DFT results

Compound  Space group  Functional  Volume [Å³ per atom]
BAlSb2  Cm  GGA-PBEsol  19.2
HfNb3C3Si  R3m  MACE-MPA-0 (machine-learned potential)  13.1